Calculated properties

trigonal Mn$_{5}$HgS$_{2}$Te$_{4}$ in P3m1 was studied in r2SCAN (remark: not the ground state), where its mean atomic volume equals 29.2 Å3/atom. Within HSE03, rhombohedral In$_{2}$Ga$_{3}$P$_{3}$As$_{2}$ in R3m is found to have a mean atomic volume of 23.6 Å3/atom. Within PET-OMat-S (machine-learned potential), TaPtIn in F-43m is found to have a mean atomic volume of 20.5 Å3/atom. Within PET-OMat-S (machine-learned potential), ScFeAu4 in P4/mmm is found to have a mean atomic volume of 17.5 Å3/atom.